Task: estimate the HSE06 result for AgLiSiSSe₂ [P2₁, #4].
Answer: calculated Eg (direct) 3.070 eV and median optical transition energy 6.909 eV

Q: What does PBEsol give for Li₂BaGeS₄ [I-4, #82]?
A: The total-energy difference E − E(ordered I-42m) is 184.9 meV atom⁻¹.

Q: What does r2SCAN give for Tl₂SrBaI₆ [R3, #146] (+1.5% uniaxial strain parallel to [0001])?
A: The direction-averaged hole mass mh (harmonic mean) is 0.967 m_0, the median optical transition energy is 6.237 eV, the strain energy Es is 0.191 meV atom⁻¹ and the uniaxial stress (+ tensile, − compressive) is 0.096 GPa.

Task: estimate the PBEsol result for Li₄BaSb₂ [R-3m, #166].
Answer: volume per atom 24 Å^3/atom

Q: What does PBE0 give for C₂H₂N₂S [Pnma, #62] (at p = 8 GPa)?
A: The calculated Eg (direct) is 3.597 eV.

Q: What does PBEsol give for InRhCe [P-62m, #189] (ε_biax = -1.5% in the (0001) plane)?
A: The DOS within ~0.2 eV of EF is 1.636 states/eV per atom, the strain energy Es is 2.648 meV atom⁻¹ and the average in-plane normal stress (+ tensile, − compressive) is -0.976 GPa.

Task: estimate the PBEsol result for Sr4ZnCdSi4O2S12 [P-4] (+3% uniaxial strain along [100]).
Answer: strain energy Es 3.809 meV atom⁻¹ and uniaxial stress (+ tensile, − compressive) 1.839 GPa

Task: estimate the r2SCAN result for Mn5Co6Si [Immm].
Answer: magnetic moment per atom 1.8 μ_B/atom

Task: estimate the MACE-MPA-0 (machine-learned potential) result for Ni₂ZrSi₂ [I4/mmm, #139] (+4.5% [100]/[001] shear strain).
Answer: strain energy Es 8.726 meV atom⁻¹ and shear stress σs 4.484 GPa

Q: What does PBEsol give for Rh₂V₅Ta [P-4m2, #115] (ε_biax = -1% in the (001) plane) (remark: doubtful: the average over energy may be far from the value at the Fermi level itself, and can even change the other way)?
A: The DOS within ~0.2 eV of EF is 0.816 states/eV per atom.

Q: What does r2SCAN give for GaAlCoSc [Cmc2₁, #36]?
A: The volume per atom is 15 Å^3/atom.

Task: estimate the LDA result for AlAgZr [P-62m, #189].
Answer: DOS within ~0.2 eV of EF 0.402 states/eV per atom